Computed values

FeCoSi2 (P21); PBE; highest spin moment of any atom: 0.676 μ_B